Calculated properties

At the r2SCAN on HSE06 geometries level, S on O's site in monoclinic ZrO2 (P21/c) (charge -1, spin 1/2, on the O site with 3 Zr at a mean 2.09 Å, about C1 symmetry, nucleus: Zr with 7 O at 2.07 to 2.28 Å, 3.17 Å from the atom with the most spin) (remark: hardly checked against measurements for such a metal; the orbital term is left out, and may be large; the isotropic part lacks core polarization; in a test radical the isotropic part was over 25% off the all-electron value) shows a b(⁹¹Zr) (axial hf coupling, A∥ = a + 2b) of -6.00 MHz.